Calculated properties

According to DFT (r2SCAN), a Ga atom (neighbours O at 1.87, 1.88, 1.90 and 1.92 Å; nearest metal Ga at 2.94 Å; 2.16 Å from the defect) at an O vacancy (charge +2; the missing O was bonded to 3 Ga; nearest metals Ga at 1.9 Å, Ga at 2.2 Å, Ga at 2.3 Å, Ga at 3.0 Å and Ga at 3.5 Å) in gallium zinc oxide (amorphous, 5 Ga per 1 Zn) (remark: such values missed their lab check; a learned potential made the glass) has a ⁷¹Ga quadrupolar coupling constant C_Q of 30.9 MHz and a quadrupole asymmetry parameter η of 0.12.

According to HSE06 on r2SCAN geometries, a Ga atom (bonded to 4 O and 1 H; to 4 O without the defect; 1.80 Å from the defect) at an O vacancy with two H 4.0 and 5.8 Å away (charge +2; as one H on metal and a hydroxyl; the missing O was bonded to 3 Ga; the metals nearest to the vacant site are Ga at 2.1 Å, Ga at 2.2 Å, Ga at 2.6 Å, Ga at 2.8 Å and Ga at 3.0 Å) in indium gallium oxide (amorphous, 1 In per 5 Ga) (remark: such values missed their lab check; a learned potential made the glass; includes a lasting rearrangement of the glass) has a ⁷¹Ga quadrupolar coupling constant C_Q of -17.7 MHz.